formula & system & functional & remark & result \\
\hline
the reaction NbBr2* → NbBr* + Br* on Si-terminated NbSi2(10-12) & - & rev-vdW-DF2 & this method missed its lab check; the surface itself rearranges & activation barrier from the adsorbed reactant 0.38 eV \\
reaction Ru(cymene)(chd)* → Ru(cyclo[C(C(CH3)2)CHCHC(CH3)CHCH])(chd)* + H* on Ru(10-11) & chd: 1,3-cyclohexadiene, cymene: p-cymene & rev-vdW-DF2 & this method missed its lab check & activation barrier from the adsorbed reactant 0.30 eV; energy of the transition state relative to the gas-phase reactant -1.69 eV \\
the reaction CHCHCHCHC* → CCHCHCHC* + H* on Ni/Si-terminated NiSi(010) (axes b < a < c) & - & rev-vdW-DF2 & this method missed its lab check; the surface itself rearranges & activation barrier from the adsorbed reactant 1.36 eV \\
the reaction CH3CH(CH3)NCCHNC(CH3)CH3* → CH3CH(CH3)NCCH* + CH3C(CH3)N* on Co/Si-terminated CoSi(100) & - & optB88-vdW//rev-vdW-DF2 & the same calculation in rev-vdW-DF2 missed its lab check; the barrier may be too low, as DFT didn't follow the whole path & activation barrier from the adsorbed reactant 1.44 eV; energy of the transition state relative to the gas-phase reactant -2.10 eV \\
dissociation step Al(CH$_3$CH(CH$_2$)CH$_3$)3Cl(ad) → Al(CH$_3$CH(CH$_2$)CH$_3$)3(ad) + Cl(ad) on the Al/Ni-terminated NiAl(110) slab & - & RPBE//rev-vdW-DF2 & - & activation barrier from the adsorbed reactant 0.09 eV \\
the reaction chain-C6* → 2 CCC* on Si-terminated IrSi(011) (axes b < a < c) & chain-C6: a chain of bare carbon atoms & optB88-vdW//rev-vdW-DF2 & the same calculation in rev-vdW-DF2 missed its lab check & activation barrier from the adsorbed reactant 1.51 eV \\
NH$_2$NH(a) → NH$_2$(a) + NH(a) on the molybdenum (321) surface & - & RPBE//rev-vdW-DF2 & - & activation barrier from the adsorbed reactant 0.48 eV \\
the reaction COOH* → CO2* + H* on Al/Rh-terminated RhAl(110) & - & r2SCAN+rVV10//rev-vdW-DF2 & the same calculation in rev-vdW-DF2 missed its lab check & activation barrier from the adsorbed reactant 1.27 eV \\
SiI$_3$CH$_3$* → CH$_3$* + SiI$_3$* on TiSi$_2$(021) (C49, Si-term., a < c < b) & - & rev-vdW-DF2 & this method missed its lab check; a lower path, on which other bonds change too, may exist; only an estimate, as no saddle converged & activation barrier from the adsorbed reactant 0.58 eV; energy of the transition state relative to the gas-phase reactant -0.02 eV \\
dissociation of adsorbed SiClI into adsorbed SiI and an adsorbed Cl atom on Si-terminated MnP-type RhSi(011) (axes b < a < c) & - & rev-vdW-DF2 & this method missed its lab check & activation barrier from the adsorbed reactant 0.36 eV \\
the reaction CH2C* → CH2* + C* on Pt(111) & - & RPBE//rev-vdW-DF2 & - & activation barrier from the adsorbed reactant 2.11 eV \\
CH$_3$C(CH)CH$_2$* → CH$_2$C(CH)CH$_2$* + H* on Al/Ir-terminated IrAl(110) & - & r2SCAN+rVV10//rev-vdW-DF2 & the same calculation in rev-vdW-DF2 missed its lab check & activation barrier from the adsorbed reactant 0.88 eV \\